First-principles data

Q: What does r²SCAN give for VMg2BiO6(2 1 2) surface (space group Pnma)?
A: The specific surface energy is 0.85 J m-2.

Q: What does r²SCAN give for hexagonal Li2O2(10-11) surface?
A: The specific surface energy is 0.89 J m-2.